Computed values

When tetragonal Pb4CdS3Se2 (No. 107) is calculated with DFT-PBEsol, the formation enthalpy is -0.53 eV atom⁻¹.
We ran DFT-PBEsol on orthorhombic Ag2InSn (No. 38) and found that its a-axis length is 4.524 Å, its b-axis lattice constant is 3.534 Å, its c-axis lattice parameter is 10.44 Å, its theoretical density is 8.939 g cm⁻³ and its average nearest-neighbor distance is 2.822 Å.
When orthorhombic Ti6W3NiPd2 (No. 71) is calculated with SevenNet-l3i5 (machine-learned potential), the Voigt–Reuss–Hill shear modulus is 41.89 GPa, the polycrystalline Young's modulus (Hill) is 116.9 GPa, the highest zone-center phonon frequency of the computed cell is 241.6 cm^-1, the formation energy referenced to the Fm-3m phases of Ti2WNi and Ti2WPd is -3.249 meV/atom, the Poisson's ratio (Hill) is 0.395 and the polycrystalline longitudinal elastic wave velocity vl is 4.922 km/s.
We ran DFT-PBEsol on tetragonal Ni2GaAl (No. 123) and found that its basal-plane resistivity scaling figure of merit (ρ0λ) is 7.118 10⁻¹⁶ Ω m², its ρ0λ along c is 7.589 10⁻¹⁶ Ω m² and its ΔE relative to Fm-3m is 0.42 meV/atom.